- ordered Ga0.5Al0.5N in R3m: PBEsol directionally averaged hole effective mass (harmonic mean) 0.499 m_0, polycrystalline shear modulus in the Voigt-Reuss-Hill approximation 111.2 GPa, isotropic Young's modulus in the Voigt–Reuss–Hill (VRH) scheme 280.4 GPa, elastic stiffness constant C11 381.4 GPa, elastic stiffness constant C12 120.2 GPa